## Al2NP [P3m1, #156], under an applied pressure of 5 GPa
r2SCANh results
calculated band gap: 0.50 eV

## CaMgSi [P63mc]
rMS-RPBEl results
remark: doubtful: it includes the strain energy of another functional's geometry
formation energy: -0.32 eV/atom